YRe2 (P63/mmc, no. 194), (10-12)-oriented surface; r2SCAN+rVV10; workfunction 3.46 eV